First-principles data

According to r²SCAN+D4, ZnAuCsTe2 [Cmme, no. 67] has a directional harmonic mean hole mass ⟨1/mh*⟩⁻¹ of 0.548 m₀.
According to r2SCAN meta-GGA, PtMgLiAs [F-43m, no. 216] has a lowest zone-center optical phonon frequency (negative if imaginary) of 25.40 cm-1.